WC run on cubic perovskite strontium hafnate finished: electron effective mass = 0.47 electron masses
WC run on B5P3Sb2 (R3m) finished: formation energy = 0.02 eV per atom
HSE run on lithium tetrachloroaluminate (LiAlCl4), nanosheet, on the lattice of LiGaCl4 finished: calculated band gap = 5.97 eV
GGA-PBE run on Li2CaMn3O8 (R-3m) finished: largest spin moment on one atom = 2.474 μB
PBE+rVV10L run on NbVO4 (I-4m2), spins alternating (001) planes (remark: doubtful: it includes the strain energy of another functional's geometry) finished: energy relative to the ferromagnetic start = 10.80 meV per V atom
GGA-PBE run on CdAg2 (Immm), -2.4% biaxial strain in the (001) plane finished: longest distance from Cd to its first shell of neighbours = 3.069 Å, strain normal to the (001) plane = 3.190 %
GGA-PBE run on ordered TiSi0.5Ge0.5 (Pmmm), +1.5% biaxial strain in the (001) plane finished: density of states within about 0.2 eV of the Fermi level = 0.600 states/eV per atom, mean Fermi velocity = 3.808 10⁵ m/s, energy relative to the unstrained cell = 4.193 meV/atom, mean in-plane stress, positive in tension = 2.510 GPa
SCAN run on HfCdRb2Se4 (P-6m2), +0.75% biaxial strain in the (0001) plane finished: calculated band gap = 0.00 eV
GGA-PBEsol run on Ga6P4SbAs (Pm), -3.6% biaxial strain in the (001) plane finished: volume = 20.6 Å³ per atom
r²SCAN run on In4AuCo7 (P2/m) finished: magnetic moment = 0.83 μB per atom
GW (G0W0@PBE) run on CdI2-type MgBr2 (P-3m1), +1% biaxial strain in the (0001) plane finished: calculated band gap = 6.30 eV; vs expt.: unstrained MgBr2 (P-3m1): band gap 8.2 eV
MACE-MPA-0 (machine-learned potential) run on InAlAsBi (P3m1) finished: bulk modulus = 40 GPa
GGA-PBE run on gallium nitride (GaN), nanosheet finished: electron affinity = 3.12 eV
GGA-PBE run on ordered Si0.5Ge2.5P4 (Pm) finished: density = 3.256 g/cm³, mean distance to the nearest neighbour = 2.328 Å, lattice constant a = 9.883 Å, lattice constant b = 3.800 Å, lattice constant c = 9.948 Å, β of the conventional cell = 119.3 °
PET-OMat-S (machine-learned potential) run on β-quartz silica, +4.5% biaxial strain in the (0001) plane, other dimensions held finished: lowest optical phonon at the zone centre (negative if imaginary) = 124.5 cm⁻¹
DFT-LDA run on VTiSi2 (Pmmm) finished: formation energy = -0.49 eV per atom
rev-vdW-DF2 run on Na2H6SeSO10 (P1) (remark: doubtful) finished: hole mass (harmonic mean over directions) = 7.978 m_e
MACE-MPA-0 (machine-learned potential) run on GaBi2ScO6 (R3), -0.5% uniaxial strain along [0001] finished: volume = 13.4 Å³ per atom
SevenNet-l3i5 (machine-learned potential) run on Hf5C2N3 (R-3m), -4.5% biaxial strain in the (0001) plane finished: volume = 11.4 Å³ per atom
GGA-PBEsol run on CuCoNb (Imma), -1.6% biaxial strain in the (001) plane finished: longest distance from Cu to its first shell of neighbours = 2.386 Å, strain normal to the (001) plane = 1.704 %
r²SCAN run on AuAg2CuIn12 (Pmm2), +1.6% biaxial strain in the (100) plane (remark: doubtful) finished: energy relative to the unstrained cell = 2.551 meV/atom
GGA-PBEsol run on BiLi3Se3 (R3c) finished: lattice constant a = 11.27 Å, lattice constant c = 8.334 Å, density = 5.072 g/cm³, mean distance to the nearest neighbour = 2.539 Å
r2SCAN+rVV10 run on cesium lithium chromate (CsLiCrO4) (F-43m), +3% biaxial strain in the (111) plane finished: electron effective mass = 3.61 electron masses
GGA-PBEsol run on BiV3Sb (R-3m) finished: volume = 17.7 Å³ per atom
DFT-LDA run on ordered NaBr0.75Cl0.25 (Pm-3m), at 0.5 GPa finished: hole mass (harmonic mean over directions) = 0.956 m_e
GGA-PBEsol run on NbTaN (P3m1), +0.5% uniaxial strain along [0001] finished: mean transverse strain = -0.165 %
rSCAN run on tetragonal SRO (I4/mcm) (remark: doubtful: it includes the strain energy of another functional's geometry) finished: formation energy = -2.07 eV per atom
GGA-PBE run on Ta2Ga3 (P4/m) finished: density of states within about 0.2 eV of the Fermi level = 0.496 states/eV per atom
GGA-PBEsol run on WCr2B3 (C2/m) finished: formation energy = -0.49 eV per atom
GGA-PBEsol run on Ag2La (P6/mmm), on the lattice of LaCu2 finished: lowest optical phonon at the zone centre (negative if imaginary) = 17.35 cm⁻¹
r2SCAN+D3(BJ) run on ordered Hg0.5Zn0.5Se (R3m) finished: calculated band gap = 0.25 eV
GGA-PBE run on SrNi5P3 (Cmcm) finished: volume = 13.6 Å³ per atom